Calculated properties

trigonal Ge2 Si1 Sn1 in P3m1, Bi_Sn center (next to 4 Ge), 1 of 8 replaced / LDA / substitution energy 0.81 eV
cubic Ag1 Cu4 Zr1 in F-43m, W_Zr center, 1 of 4 replaced / PBEsol / substitution energy 3.25 eV
LaNi2Ge2 in I4/mmm, Pt substituting for Ni, 1 in 10 / PET-OMat-S (machine-learned potential) / substitution energy -0.54 eV
SnPtSe4 in Imma, In substituting for Pt, 1 in 4 / PBE / substitution energy 0.42 eV
trigonal Pt1 S2 Se2 Sn1 in P3m1, Bi_Se center (site 1 of 2), 1 of 8 replaced / rev-vdW-DF2 (remark: doubtful) / substitution energy 1.03 eV
triclinic K5 Te3 in P-1, P_Te center (10-fold site), 1 of 12 replaced / revPBE (remark: doubtful: it includes the strain energy of another functional's geometry) / substitution energy 2.51 eV
trigonal S1 Se1 Sn1 in P3m1, Bi_Se center (site 1 of 2), 1 of 8 replaced / PBE+D3(BJ) (remark: doubtful) / substitution energy 1.20 eV
D019 Ti3Ga, Pb_Ga center, 1 of 6 replaced / WC (remark: doubtful: it includes the strain energy of another functional's geometry) / substitution energy 1.06 eV
rhombohedral Cd1 S3 Zn2 in R3, Cl_S center (site 4 of 4), 1 of 12 replaced / LDA (remark: doubtful: it includes the strain energy of another functional's geometry) / substitution energy 1.46 eV
trigonal Cd3 Hg1 Se4 in P3m1, Al_Cd center (site 1 of 3), 1 of 12 replaced / PBEsol / substitution energy 0.00 eV
cubic Li3 Nb1 S4 in P-43m, Cu_Li center, 1 of 12 replaced / MACE-MPA-0 (machine-learned potential) / substitution energy 1.57 eV
tetragonal Hf8 N5 in P-4m2, P_N center (site 3 of 4), 1 of 10 replaced / PET-MAD-S 1.6 (machine-learned potential) / substitution energy 2.97 eV
face-centered cubic Ti, Hf_Ti center, 1 of 27 replaced / PET-OMat-S (machine-learned potential) / substitution energy 0.23 eV
GeSi3C in P1, S substituting for C (next to 3 Ge and 1 Si), 1 in 6 / r2SCAN (remark: doubtful: it includes the strain energy of another functional's geometry) / substitution energy -0.15 eV
rhombohedral Al1 Mg1 O4 Sc1 in R3m, Zn_Al center, 1 of 4 replaced / PET-OMat-S (machine-learned potential) / substitution energy 5.38 eV
monoclinic Al2 Ga1 N3 in Pm, Ti_Ga center (site 1 of 2), 1 of 4 replaced / PBE / substitution energy -0.36 eV
trigonal Nb1 Re1 Si1 in P31m, As_Si center (6-fold site), 1 of 9 replaced / PBE / substitution energy 1.23 eV
ZnO in F-43m, In substituting for Zn, 1 in 16 / PBEsol (remark: doubtful) / substitution energy 0.57 eV
monoclinic Bi1 Sb3 Se3 Te3 in Cm, P_Se center (site 2 of 3), 1 of 9 replaced / PET-OMat-S+D3(BJ) (machine-learned potential) / substitution energy 0.94 eV
rhombohedral Ge1 Mg2 O6 Ti1 in R3, In_Ti center, 1 of 4 replaced / PBEsol / substitution energy 6.93 eV
monoclinic K2SnCl6, Cs_K center, 1 of 8 replaced / vdW-DF-C09 (remark: doubtful: it includes the strain energy of another functional's geometry) / substitution energy -0.41 eV
trigonal Al2 As1 In1 Sr1 in P3m1, Pb_As center, 1 of 6 replaced / MACE-MPA-0 (machine-learned potential) / substitution energy 0.96 eV
trigonal N3 Nb1 Ta1 V1 in P3m1, Sb_Ta center, 1 of 4 replaced / r2SCAN / substitution energy 6.10 eV
A15 Nb3Sn in Pm-3n, Bi_Sn center, 1 of 8 replaced / SevenNet-l3i5 (machine-learned potential) / substitution energy 0.91 eV
trigonal Al2 As3 B1 in P3m1, Si_B center (site 2 of 2), 1 of 6 replaced / PBEsol / substitution energy -0.96 eV
trigonal C3 Ge1 Si3 Sn1 in P3m1, Ga_Ge center, 1 of 4 replaced / r2SCAN (remark: doubtful: it includes the strain energy of another functional's geometry) / substitution energy -0.18 eV
monoclinic Mo1 Nb1 S4 in Cm, P_S center (site 3 of 4), 1 of 24 replaced / r2SCAN+D3(BJ) / substitution energy 2.02 eV
hexagonal Mo1 S4 Ta1 in P-6m2, Nb_Mo center, 1 of 4 replaced / vdW-DF-cx / substitution energy -0.65 eV
monoclinic K1 Lu1 S2 in C2/m, Cl_S center, -1.5% biaxial strain in the (10-10) plane, 1/18 doping / PBEsol (remark: doubtful) / substitution energy 0.47 eV
ScSnSe2I in I-4m2, In substituting for Sn, 1 in 5 / PBEsol (remark: doubtful: it includes the strain energy of another functional's geometry) / substitution energy 0.05 eV
orthorhombic O5 Se2 Zn1 in Pbcn, Cl_O center (site 1 of 3), 1 of 20 replaced / PBEsol / substitution energy 2.85 eV
wurtzite AlAs in P63mc, Se substituting for As, 1 in 18 / LDA (remark: doubtful) / substitution energy 0.47 eV